Calculated properties

Hf$_{2}$Ni$_{2}$Rh$_{4}$C (I4/mmm) by r2SCAN => number of 2p electrons per carbon atom in filled states 3.2, barycentre of the filled part of the C 2p band referenced to the Fermi energy -6.61 eV